DFT results

MoCu3Se4 [P-43m, No. 215], S(Se), 1 in 16 by r2SCAN meta-GGA => unit cell dimension a 5.595 Å, average distance from the impurity site to the 4 nearest atoms 2.298 Å, change in average atomic volume -0.576 %
Sr2LaRh4Sb3 [P-4m2, No. 115], V(Sb)⁰ (4-fold site), 30-atom cell, from the pure elements by HSE06 hybrid DFT (remark: doubtful: it includes the strain energy of another functional's geometry) => defect formation enthalpy ΔHf 3.19 eV